Computed values

Calculations on Pd2Pt6In in Imm2 (+2.25% biaxial strain in the (100) plane, other dimensions held) with r2SCAN+SOC yield a density of electronic states g(E) within roughly 0.2 eV on either side of the Fermi level of 1.013 states/eV per atom.
With r2SCAN+D3(BJ), we obtain for C₁₂H₁₆NiO₂S₈ in P1̄ (at 4 GPa) a lowest optical phonon frequency at Γ (imaginary shown as negative) of 65.20 cm-1.